DFT results

Y$_{2}$Ni$_{2}$O$_{7}$ in Fd$\bar{3}$m, no. 227, neutral Y vacancy (VY), 44-atom supercell, referenced to the pure elements by r2SCAN => defect formation enthalpy ΔH$_{f}$ 14.0 eV